Ni2Si in Pnma, S trapped at a vacancy of Ni, the lowest of the inequivalent Ni sites, S next to 8 Ni, one Si atom moved from its own site to a site of Ni by r2SCAN → Bader charge of S -0.67 e, Bader volume of S 13.0 Å³
wurtzite GaN in P63mc, Ca on Ga's site next to interstitial F, charge -1, C1 symmetry, local vibrational mode: the 2nd highest of 9, mostly of atoms other than the defect's F by r2SCAN (remark: may lie within the host's longitudinal optical band) → isotope shift of the harmonic wavenumber (¹⁵N in place of ¹⁴N at an N 2.33 Å from the defect's F) -19.8 cm-1